Calculated properties

Q: What does r2SCAN give for orthorhombic CuMg2F6 [Cmce]?
A: The gap slope with pressure is -15.1 meV/GPa, the calculated gap slope with log volume is 1.01 eV, the calculated least direct gap slope with log volume is 1.10 eV, the log moment slope with log volume is 0.04 and the hydrostatic bulk modulus is 66.7 GPa.

Q: What does r²SCAN+rVV10 give for monoclinic Ba6Sb2PS [P2_1/c]?
A: The magnetic moment is 0.10 μB/atom.

Task: estimate the r2SCAN result for tetragonal Ca2NbPt3Ge4 [P-4m2].
Answer: volume 19.1 Å³/atom

Q: What does r²SCAN+U give for monoclinic Co2V2O5(SeO3)2 [P2_1/m]?
A: The electron density of states mass is 6.0 m_e, the effective density of conduction states at 300 K is 3.6e+20 per cm³, the distance to the next conduction band of its spin is 0.00 eV, the hole mass is 19 m_e, the hole density of states mass is 15 m_e and the effective density of valence states at 300 K is 1.5e+21 per cm³.

Q: What does r²SCAN+U give for monoclinic Rb2NiPd3F12 [C2]?
A: The electron density of states mass is 12 m_e, the effective density of conduction states at 300 K is 1.1e+21 per cm³, the distance to the next conduction band of its spin is 0.01 eV, the hole mass is 3.1 m_e, the hole density of states mass is 6.6 m_e and the effective density of valence states at 300 K is 4.3e+20 per cm³.

Q: What does r2SCAN give for CaMgGa [P-62m]?
A: The mean Bader charge (Ca) is 1.32 e, the mean Bader charge (Mg) is 1.24 e and the mean Bader charge (Ga) is -2.56 e.

Q: What does r2SCAN give for Li3Rh3GeO8 [R-3m]?
A: The energy above hull is 26 meV/atom, the cohesive energy is 4.70 eV/atom and the density is 5.92 g/cm³.

Task: estimate the r2SCAN result for monoclinic Ag6S2F [C2/m].
Answer: states at the Fermi level per eV per atom of its element (Ag 4d) 0.031, states at the Fermi level per eV per atom of its element (S 3p) 0.24 and states at the Fermi level per eV per atom of its element (F 2p) 0.013

Q: What does r2SCAN give for tetragonal Ca2LaZn [P4mm]?
A: The magnetic moment is 0.00 μB/atom.

Q: What does r2SCAN give for orthorhombic Y7AlS5 [Cmcm]?
A: The field gradient Vzz (Al) is 1.28 ×10²¹ V/m², the field gradient's asymmetry (Al) is 0.34, the quadrupole coupling size (Al) is 4.55 MHz and the highest NQR line (Al) is 1.34 MHz.

Task: estimate the r2SCAN result for tetragonal Nb3Au2 [I4/mmm].
Answer: elastic constant (C11) 278 GPa, elastic constant (C12) 125 GPa, elastic constant (C13) 146 GPa, elastic constant (C33) 302 GPa, elastic constant (C44) 80.2 GPa and elastic constant (C66) 4.6 GPa

Task: estimate the r2SCAN result for orthorhombic Hf2MoZn2 [Cmmm].
Answer: mean Bader charge (Hf) 1.26 e, mean Bader charge (Mo) -1.01 e and mean Bader charge (Zn) -0.75 e